First-principles data

Within PBEsol, RbPb2PBr2 (P-6m2) is found to have an elastic constant C33 of 65.50 GPa, an elastic constant C44 of 20.71 GPa, a Poisson's ratio (Hill average) of 0.305, a longitudinal speed of sound in a polycrystal of 2.893 km/s, a transverse speed of sound in a polycrystal of 1.532 km/s and an elastic Debye temperature of 161.7 K.